Calculated properties

TmZrGa4 in Imm2 (pair: Tm Zr) was studied in a learned potential, where its lowest two-atom swap energy from a machine-learned potential (MLIP-relaxed cells, no DFT relaxation) equals -0.04 eV and its machine-learned potential energy difference, lowest competing ordering minus the given structure, in cells relaxed by that potential and not by DFT (smallest cells, or any size if clearly below that structure) equals -6 meV/atom.